First-principles data

At the B3LYP-D4/C-PCM level, the third transition state in the aqueous cleavage of the Si-Ge bond of Si(GeH3)3-GeH3 (a cluster model of SiGe) by F⁻ (3 further explicit waters, etchant at 1 mol/L, associative path; at this point: Si-O forms and H transfer) shows a length of the Si–Ge bond to the leaving group of 4.260 Å, an imaginary frequency (absolute value) of 1298 1/cm, an interatomic distance r(Si-O) for the developing bond of 1.951 Å and an attack angle relative to the bond to the leaving group of 42 °.